Simulation summary

[r²SCAN] ordered ZnSiAs₁.₅P₀.₅ [Fmm2]: mean atomic volume = 20.7 Å^3/atom
[r2SCAN+rVV10] Sr₃H₃I₂Br [Pmm2]: E_f = -1.46 eV/atom
[r²SCAN] antifluorite Be₂B: energy width ΔE of the transparent range above the lowest plasmon resonance = 1.67 eV, bandwidth of hyperbolic dispersion = 0.00 eV, chroma = 0.00, L* = 98, a* = 0.00, b* (yellowness/blueness) = 0.00
[r2SCAN+rVV10] LiSrBi₂Br [P4/nmm]: energy width ΔE of the transparent range above the lowest plasmon resonance = 0.00 eV, bandwidth of hyperbolic dispersion = 0.00 eV, chroma = 4, L* = 87, a* = -2, b* (yellowness/blueness) = 3
[G0W0 from r2SCAN (with r2SCAN's spin-orbit coupling added)] Ba2CaTeO6 [Fm-3m]: computed min. direct gap (G0W0, incl. SOC) = 6.10 eV, computed ΔE_g (direct minus fundamental, SOC-corrected G0W0) = 0.00 eV
[r2SCAN+rVV10] ordered GaPSe₀.₇₅S₃.₂₅ [P1]: mean effective mass m* of the heavier charge carrier = 1.44 m_0, average effective mass m* of the heavier charge carrier relative to that of the lighter one = 1.15
[self-consistent phonons (a learned potential corrected by PBEsol, on DFT's structure as the potential relaxed it when warm)] RbSn₃SbTe₅ [Cm], temperature: 300: minimum static SCPH frequency in the superlattice at 300 K with a PBEsol-corrected potential = -20 cm^-1, static-limit frequency of the softest cell-doubling zone-boundary mode at 300 K from SCPH with a PBEsol-corrected interatomic potential = -16 cm^-1, lowest static ω_opt(Γ) (SCPH, 300 K, PBEsol-corrected potential) = -20 cm^-1, static SCPH frequency of the lowest Γ-point optical mode (when that mode is polar) at 300 K with a PBEsol-corrected potential = -20 cm^-1, anharmonicity metric σ_A (SCPH, T = 300 K, relaxed with an MLFF corrected to the PBEsol level) = 0.44, atomic volume at 300 K from SCPH with a PBEsol-corrected machine-learning potential = 33.88 Å^3/atom
[r²SCAN] Cs₂S [Fm3̄m], temperature: 300: ratio of maximum to minimum directional lattice thermal conductivity at 300 K from the Boltzmann transport equation with the r2SCAN functional = 1.00, relative coherence contribution to the lattice thermal conductivity at 300 K (BTE, r2SCAN) = 5 %, relative weight of four-phonon processes in the scattering of heat-conducting phonons at 300 K (r2SCAN Boltzmann transport) = 22 %